First-principles data

clean NiAl(110) surface, surface Ni atom (bonded to 6 Al and 4 Ni, and to S of the adsorbate; 0.1 Å above the adsorbate-free surface's top heavy atom) beside intact adsorbed MeSH, surface coverage 1.08 nm⁻²; RPBE ΔSCF on r²SCAN+rVV10 geometries (remark: its lab check passed, but had no case like this); core-level Ni 2p3/2 binding energy (from the Fermi level, calibrated to one measured line) 852.79 eV; core-level Ni 2p3/2 binding-energy shift (relative to the substrate's own line) -0.08 eV